Computed values

We ran LAK on r2SCAN geometries on a Ga atom (bonded to 5 O; 3.96 Å from the defect) at an O vacancy holding two H (charge +2; as one H on metal and a hydroxyl; the missing O was bonded to 2 Ga and 1 Zn; nearest metals Ga at 1.8 Å, Ga at 2.1 Å, Zn at 2.5 Å, Ga at 2.9 Å and Ga at 3.1 Å) in amorphous ternary oxide containing gallium and zinc in a mole ratio of 5 to 1 (remark: such values missed their lab check; a learned potential made the glass; the sign means little, as η is near 1) and found that its ⁷¹Ga C_Q is -19.2 MHz.

When a Ga atom (bonded to 5 O; 3.78 Å from the defect) at an O vacancy (charge 0; the missing O was bonded to 3 Ga and 1 Zn; nearest metals Ga at 1.4 Å, Ga at 1.8 Å, Ga at 2.4 Å, Zn at 2.5 Å and Ga at 3.7 Å) in amorphous indium gallium zinc oxide with an atomic ratio of In:Ga:Zn = 1:4:1 is calculated with r2SCAN (remark: such values missed their lab check; a learned potential made the glass), the ⁷¹Ga C_Q is 11.0 MHz and the asymmetry parameter of the nuclear quadrupole interaction is 0.68.